We ran r2SCAN+rVV10 on Ge-site In in Ge4Se3S (P-1, No. 2) (ordered alloy, Wyckoff 2i, site coordination 1 S + 2 Se, d_avg = 2.53 Å) and found that its distance between In and its nearest neighbor S in the 0 charge state is 2.66 Å, its In displacement from the ideal lattice site, charge state 0 is 0.22 Å, its distance between In and its nearest neighbor S in the -1 charge state is 2.77 Å and its In displacement from the ideal lattice site, charge state -1 is 0.36 Å.